Computed values

At the hybrid DFT (HSE06) level, Pb3CdTe4 [R-3m] shows a lattice parameter along the a axis of 4.532 Å, a unit cell dimension c of 44.30 Å, a mass per unit volume of 7.866 g cm⁻³, an average nearest-neighbor distance of 3.178 Å, a minimum distance from Pb to its nearest neighbors of 3.235 Å and a largest Pb–ligand distance in the first coordination shell of 3.259 Å.
At the DFT (r2SCAN) level, VCoGe2 [P4/nmm, tetragonal] (-0.5% (001) biaxial strain) shows a lattice parameter along the a axis of 3.612 Å, a unit cell dimension c of 8.193 Å, a mass per unit volume of 7.927 g cm⁻³, an average nearest-neighbor distance of 2.458 Å, a minimum distance from Co to its nearest neighbors of 2.318 Å and a largest Co–ligand distance in the first coordination shell of 2.798 Å.
According to DFT (r2SCAN), TiCo4Ir3 [I4/mmm, tetragonal] (at 9 GPa) (remark: doubtful) has a lattice parameter along the a axis of 4.135 Å, a unit cell dimension c of 11.78 Å, a mass per unit volume of 14.19 g cm⁻³, an average nearest-neighbor distance of 2.531 Å and a ⟨d_NN⟩ (Ir site, 8-fold coordination) of 2.538 Å.
At the DFT (r2SCAN) level, NiCu3Al [I4mm] (at 7.5 GPa) shows a lattice parameter along the a axis of 2.901 Å, a unit cell dimension c of 13.36 Å, a mass per unit volume of 8.162 g cm⁻³, an average nearest-neighbor distance of 2.435 Å, a minimum distance from Cu to its nearest neighbors of 2.426 Å and a largest Cu–ligand distance in the first coordination shell of 2.901 Å.
At the DFT (r2SCAN) level, Pt2NiZn [Pmmm] (no spin) shows a lattice parameter along the a axis of 2.767 Å, a b of 3.567 Å, a unit cell dimension c of 5.524 Å, a mass per unit volume of 15.66 g cm⁻³ and an average nearest-neighbor distance of 2.639 Å.
According to hybrid DFT (HSE06), MgCdZnHgS4 [I-4] has a lattice parameter along the a axis of 5.732 Å, a unit cell dimension c of 11.38 Å, a mass per unit volume of 4.715 g cm⁻³ and an average nearest-neighbor distance of 2.418 Å.
At the DFT (r2SCAN) level, zinc metasilicate (ZnSiO3) [Ibam, orthorhombic] (+1% uniaxial strain parallel to [001]) shows a lattice parameter along the a axis of 9.348 Å, a b of 10.77 Å, a unit cell dimension c of 5.530 Å, a mass per unit volume of 3.374 g cm⁻³, an average nearest-neighbor distance of 1.685 Å and a minimum distance from Si to its nearest neighbors of 1.618 Å. Experimentally, unstrained ZnSiO3 (ilmenite, R-3) has a density of 5.253 g/cm³ (X-ray density, powder X-ray diffraction).
According to HSE06+D3, C2H4FNS [P-1, triclinic] has a lattice parameter along the a axis of 5.098 Å, a b of 5.852 Å, a mass per unit volume of 1.483 g cm⁻³, an average nearest-neighbor distance of 1.187 Å and a largest H–ligand distance in the first coordination shell of 1.093 Å.
According to hybrid DFT (HSE06), CsK2Cl3 [P-3m1] has a lattice parameter along the a axis of 4.641 Å, a unit cell dimension c of 11.44 Å, a mass per unit volume of 2.471 g cm⁻³ and an average nearest-neighbor distance of 3.251 Å.
At the DFT (r2SCAN) level, hcp cadmium (at 4.5 GPa) (remark: doubtful: the k-mesh, or the interpolation on it, may be too coarse) shows a lattice parameter along the a axis of 2.982 Å, a unit cell dimension c of 5.232 Å, a mass per unit volume of 9.268 g cm⁻³, an average nearest-neighbor distance of 2.982 Å, a minimum distance from Cd to its nearest neighbors of 2.982 Å and a largest Cd–ligand distance in the first coordination shell of 3.132 Å. Measurements on Cd (hcp, P63/mmc) at ambient pressure find a = 2.973, c = 5.618 Å (300 K) and a density of 8.6 g/cm³ (298 K).
At the hybrid DFT (HSE06) level, YAuOS [Cmme, orthorhombic] shows a lattice parameter along the a axis of 5.575 Å, a b of 5.604 Å, a unit cell dimension c of 9.034 Å, a mass per unit volume of 7.858 g cm⁻³, an average nearest-neighbor distance of 2.317 Å and a minimum distance from Y to its nearest neighbors of 2.249 Å.
According to DFT-PBEsol, Fe3Pd2Ni [Imma, orthorhombic] (+0.8% (001) biaxial strain) has a lattice parameter along the a axis of 3.683 Å, a b of 7.420 Å, a unit cell dimension c of 10.98 Å, a mass per unit volume of 9.719 g cm⁻³, an average nearest-neighbor distance of 2.531 Å and a minimum distance from Fe to its nearest neighbors of 2.485 Å.